Simulation summary

crystal; symmetry; functional; net spin moment [μB/atom]
Pd5YRb2As2; Cmcm, no. 63; r2SCAN; 0.00